r²SCAN+rVV10 run on La2O2(O2) [P-1] finished: cell volume per atom = 17.9 Å³ per atom
r²SCAN+rVV10 run on BiInTe2 [R-3m] finished: shear modulus of elasticity = 25 GPa, E = 61 GPa
the Bethe-Salpeter equation (on r²SCAN's bands) run on In4Ge(PF6)4BrF [P1], gap: G0W0 finished: lowest singlet exciton binding energy from the Bethe–Salpeter equation = 2.250 eV, energy offset ΔE of the lowest optically bright exciton from the lowest singlet state = 594 meV, E(first non-dark singlet) − E(S_1) = 0.000 meV, total oscillator strength of the lowest bright exciton = 0.29 per nm³, first bright exciton's oscillator strength in its most strongly absorbed polarisation = 0.9 per nm³, energy of the lowest singlet exciton relative to the lowest triplet = 1178.5 meV
r²SCAN run on CaTi(BO3)2 [R-3], temperature: 300 finished: phonon thermal conductivity κ_ph in the direction where it is highest, from the Boltzmann equation with r2SCAN at 300 K = 10.16 W/(m K), average lattice thermal conductivity κ_L at 300 K without isotope scattering (Boltzmann transport equation, r2SCAN) = 9.02 W/(m K), 4-phonon to total scattering rate ratio for heat-carrying modes (phonon BTE, r2SCAN, 300 K) = 4.7 %, phonon mean free path at 50% cumulative lattice thermal conductivity at 300 K (BTE, r2SCAN) = 22.7 nm, r2SCAN-BTE κ_l ∥ a at 300 K = 10.16 W/(m K), κ_L along b at 300 K (r2SCAN, phonon BTE) = 10.16 W/(m K)
Boltzmann equation in r²SCAN run on Rb2As3 [Fddd], temperature: 300 finished: mean phonon Γ/ω at 300 K (r2SCAN BTE) = 31.10 %
r²SCAN+DMFT at 600 K with no U on the anions run on columbite-type nickel metavanadate finished: threshold energy hν for an absorption coefficient of 5 per μm (insulator, DMFT) = 2.3 eV, α_sol (200 nm film, DMFT) = 24 %, absorption coefficient at a wavelength of 633 nm from dynamical mean-field theory = 0.0 per μm, reflectance at a wavelength of 633 nm from dynamical mean-field theory = 25 %, paramagnetic-phase gap from DMFT optics = 2.2 eV
r²SCAN run on SrCaMgAl3Si3P [Pm] finished: volumetric mass density = 2.62 g/cm^3, decomposition energy (negative if stable) = 30 meV per atom, cohesive energy (E_coh) = 3.90 eV atom⁻¹
HSE06, on the structure from r²SCAN+D4, of the electrons alone, at long wavelengths run on alpha-germanium selenide [Pnma] finished: birefringence Δn calculated with HSE06 = 0.204, n (HSE06) = 3.431; vs lab value: refractive index = 4.25 (at 589 nm)